Calculated properties

- NaInO (Cmcm): DFT (r2SCAN) density 4.99 g/cm³, energy above competing phases 59 meV/atom, cohesive energy 3.39 eV/atom, states at Fermi level 0.10 per eV per atom
- lanthanum platinum boride (LaPt6B2) (P6/mmm): DFT (r2SCAN) volume 16.9 Å³ per atom
- Er2Ni2Al intermetallic (Immm): DFT (r2SCAN) (remark: 4f moments left out) net magnetic moment 0.00 μB per atom
- mercury cadmium sulfide (Hg2CdS3) (Cmc21), (1 0 0) surface plane: r2SCAN+rVV10 surface energy 0.32 J/m²